formula	space group	case	theory	remark	formation energy E_f [eV]
hexagonal W₂VCN₂	P-6m2	neutral point defect N_{C}, 24-atom supercell, elemental reference states	DFT (PBEsol)	-	0.02
monoclinic scandium rhodium phosphide Sc₃Rh₇P₄	C2/m	neutral point defect V_{Sc} (14-fold site), 28-atom supercell, elemental reference states	vdW-DF-C09	doubtful: it includes the strain energy of another functional's geometry	4.34
orthorhombic calcium scandium platinum silicide Ca₂ScPt₄Si₃	C222	neutral point defect V_{Ca}, 30-atom supercell, elemental reference states	hybrid DFT (HSE06)	doubtful: it includes the strain energy of another functional's geometry	3.12
Cs2LaLuS4	P-3m1	neutral O interstitial, 32-atom cell, from the pure elements	BEEF-vdW	doubtful: it includes the strain energy of another functional's geometry	-0.87
monoclinic In₆NPAs₄	C2	neutral point defect V_{In} (site 2 of 3), 36-atom supercell, elemental reference states	r2SCAN+D4	-	3.85
hexagonal intermetallic CaAu₆Zn₆	P6/mmm	neutral point defect Hᵢ, 39-atom supercell, elemental reference states	PET-MAD-S 1.6 (machine-learned potential)	-	0.71
monoclinic intermetallic Y₃Ru₃Zn₈	C2/m	neutral point defect Ruᵢ, 28-atom supercell, elemental reference states	optB88-vdW	doubtful: it includes the strain energy of another functional's geometry	1.16
hexagonal zirconium lead antimonide Zr₅Pb₃Sb	P6₃/mcm	neutral point defect Pb_{Zr} (8-fold site), 36-atom supercell, elemental reference states	BEEF-vdW	doubtful: it includes the strain energy of another functional's geometry	2.41
La5Si2Te	Fmmm	neutral La vacancy (site 2 of 3), 32-atom cell, from the pure elements	DFT (LDA)	doubtful: it includes the strain energy of another functional's geometry	1.54
rhombohedral intermetallic CrRh₄Ga₃	R-3m	neutral point defect V_{Ga} (14-fold site), 32-atom supercell, elemental reference states	r2SCAN+rVV10	-	2.71
monoclinic calcium magnesium ruthenium oxide Ca₂MgRuO₆	C2/m	neutral point defect V_{Ru}, 40-atom supercell, elemental reference states	hybrid DFT (HSE06)	doubtful: it includes the strain energy of another functional's geometry	12.31
monoclinic Ga₈TeSe₃S₄	Pm	neutral point defect Ga_{Se} (site 2 of 3), 32-atom supercell, elemental reference states	DFT (LDA)	doubtful: it includes the strain energy of another functional's geometry	2.90